An O atom (bonded to 1 In, 1 Ga and 2 Zn; 3.08 Å from the defect) at interstitial H (charge -1; as H on metal; nearest metals Zn at 1.7 Å, Ga at 1.7 Å, Zn at 2.8 Å, Zn at 2.9 Å and Ga at 3.1 Å) in amorphous 5:1:3 indium-gallium-zinc oxide was studied in r2SCAN meta-GGA (remark: such values missed their lab check; a learned potential made the glass; usually not the lowest form at this charge; includes a lasting rearrangement of the glass), where its ¹⁷O quadrupolar coupling constant C_Q equals 2.23 MHz and its EFG tensor asymmetry equals 0.74.
Within HSE06 hybrid DFT, a C-on-O substitution (C_O) in monoclinic gallium oxide (charge +3, spin 1/2, on the O site with 3 Ga at a mean 1.91 Å, about C1 symmetry, nucleus: Ga with 5 O at 1.90 to 2.01 Å, 3.41 Å from the atom with the most spin) (remark: this charge is never the stable one; the isotropic part lacks core polarization) is found to have an isotropic hf interaction constant a of ⁶⁹Ga of 17.1 MHz and an anisotropic part (A∥ − a_iso)/2 of the ⁶⁹Ga hyperfine interaction of 1.65 MHz.
Within scalar-relativistic CCSD(T), an isolated neutral S–Sc atom pair (lowest electronic state found, relative to the separate atoms) (remark: not checked against measurements) is found to have an interaction energy at a separation of 0.15 Å of 11587.7 eV, an interaction energy at a separation of 0.2 Å of 6647.4 eV, an interaction energy at a separation of 0.25 Å of 4244.8 eV, an interaction energy at a separation of 0.3 Å of 2890.4 eV, an interaction energy at a separation of 0.35 Å of 1978.0 eV and an interaction energy at a separation of 0.4 Å of 1396.3 eV.
An O atom (neighbours Zn at 1.90 Å (which has 3 O), Ga at 1.96 Å (5 O), In at 2.23 Å (5 O), In at 2.49 Å (5 O); 3.26 Å from the defect) at an O vacancy (charge +2; the missing O was bonded to 1 Ga and 2 Zn; nearest metals Zn at 2.1 Å, Zn at 3.1 Å, Zn at 3.3 Å, Zn at 3.4 Å and In at 3.4 Å) in amorphous InGaZnO4 of low density (5.24 g/cm³) was studied in HSE06 ΔSCF on r2SCAN geometries (remark: not checked against measurements; a learned potential made the glass; includes a lasting rearrangement of the glass; without the cell's charged background, about 0.2 eV higher per unit of positive charge), where its O 1s binding energy relative to the average for oxygen in the defect-free film equals 0.41 eV.
the reaction Al(N(CH3)2)2(Me-amd)* → Al(N(CH3)2)2* + Me-amd* on Al-terminated RuAl(100) (Me-amd: N,N'-dimethylacetamidinate) was studied in harmonic transition-state theory on rev-vdW-DF2 (remark: this method missed its lab check on barriers; the saddle is mainly another motion than the bond's breaking), where its base-10 logarithm of the forward reaction rate constant in s⁻¹ at 200 °C equals 6.0, its base-10 logarithm of the forward reaction rate constant in s⁻¹ at 300 °C equals 7.4, its base-10 logarithm of the forward reaction rate constant in s⁻¹ at 400 °C equals 8.4, its log10 of the reverse rate coefficient in s⁻¹ per surface site at 300 °C, for unit coverages of the reacting species equals 3.3 and its log10 of the reactive uptake coefficient per gas-surface collision at T = 300 °C equals 0.0.
Within RPBE-D3(0) on r2SCAN+rVV10 geometries, one He atom on free-standing graphene with a ten-atom hole (two fused rings) whose 8 rim atoms each carry one H (remark: r2SCAN+rVV10 missed its lab check on the few such cases measured) is found to have an E(physisorbed system) − E(clean surface) − E(free adsorbate) of -0.036 eV.
Within r2SCAN+rVV10//rev-vdW-DF2, the surface reaction H2(ad) → 2 H(ad) on Mo(110) with coadsorbed N(CH3)2 (4.5 nm⁻²) (1.12 nm² cell) (remark: the same calculation in rev-vdW-DF2 missed its lab check on clean surfaces' barriers; it may split as it lands; the layer rearranges into a higher form than its reference, and a lower one may exist; no saddle, as the path falls straight to the products; the top lies below the separated reactants or products) is found to have an E_a along the proposed path (from the adsorbed reactant) of -0.11 eV.
Within DD-RSH-CAM, a F-on-Ge substitution (F_Ge) in zinc-blende Ge0.5Si0.5 (remark: unreliable, as a larger cell changes the relaxation energy greatly) is found to have a mean energy of the phonons coupled to electron capture by a center of charge 0 of 17 meV.
The etch step (*Ge)3GeF + HF(g) + H2O(g) → (*Ge)2GeF2 + *GeH + H2O(g) (HF breaking the Ge-Ge back bond, with H2O as the proton's relay) on H/Ge(111) at a coverage of one H on every top-layer Ge atom (1.25 nm² cell) was studied in r2SCAN+rVV10, where its product Ge-F bond length (new bond) equals 1.76 angstrom and its product Ge-H bond length (new bond) equals 1.55 angstrom.
a free-standing (-111) film of 6 cation layers cut from monoclinic (P21/c) ZrO2 (bare, doped with 1 Sr for Zr and 1 O vacancy per 44 Å² cell, dopants in the second cation layer) was studied in PBEsol on r2SCAN+rVV10 geometries (remark: not checked against measurements), where its dopant formation energy with rock-salt SrO as source and monoclinic ZrO2 as sink equals 1.001 eV per Sr and its Δ(E_vac,near − E_vac,far) on doping (faces near to and far from the dopants) equals -0.18 eV.
Within harmonic transition-state theory on RPBE//rev-vdW-DF2, the reaction Ru(C2H5)Cp(CO)2* → Ru(cyclo[CCHCHCHCH])(C2H5)(CO)2* + H* on Ru(0001) precovered with 10.1 O per nm² (1.59 nm² cell) (remark: any barrier to entering the layer is left out; may be too fast, as any rise to the separated fragments isn't counted) is found to have a log10 of the reactive sticking probability at 300 °C, assuming no blocking by the layer of -22.4.
Within r2SCAN meta-GGA, non-crystalline NbN (without spin) (remark: not checked against measurements; a learned potential made the glass; rough, from one cell) is found to have a bulk modulus of 240 GPa.
Within r2SCAN on r2SCAN+rVV10 geometries, a Cl atom (bonded to B; one of 3 alike) of intact adsorbed BCl3 on dehydrated amorphous SiO2 surface exposing strained silicon atoms and bearing 1.4 free OH groups per square nanometer (coverage 0.69 per nm²) (remark: one small patch, and a learned potential made the glass; the surface is metastable, as it has a lower form; at best metastable, as a reacted form is lower) is found to have a ground-state Bader charge of Cl of -0.71 e, a net Bader charge of the core-ionized chlorine atom, core-hole charge included of 0.04 e, a number of electrons gained by the adsorbate on core-hole formation from Bader analysis, which overestimates the charge transfer of 0.09 and an initial-state ΔBE(Cl 2p3/2) range across like atoms (max − min) of 0.28 eV.
Within HSE06 hybrid DFT, wurtzite AlN co-doped with Mg (4.17% of cation sites) and Hf (4.17% of cation sites) (stress-free, one quasi-random Al44Mg2Hf2N48 cell, single domain) (remark: not checked against measurements) is found to have a stiffness coefficient C11 of 380 GPa, a stiffness coefficient C12 of 141 GPa, a stiffness coefficient C13 of 115 GPa, a stiffness coefficient C33 of 338 GPa and a stiffness coefficient C44 of 116 GPa.
Within DFT (PBEsol), a single Ag adatom on a pseudomorphic Ag bilayer on the W(110) surface (remark: the same calculation in r2SCAN+rVV10 missed its lab check on metal adatoms; the added element's arrangement is assumed) is found to have an adsorption energy referenced to the isolated gas-phase atom (negative if bound) of -2.461 eV.
Within B2GP-PLYP-D3(BJ)//ωB97X-D3(BJ), the gas-phase dissociative ionization e⁻ + GaH3(OMe2) → GaH2(OMe2) + H⁺ + 2 e⁻ (remark: not checked against measurements) is found to have a thermochemical threshold E_th(0 K) of 17.04 eV.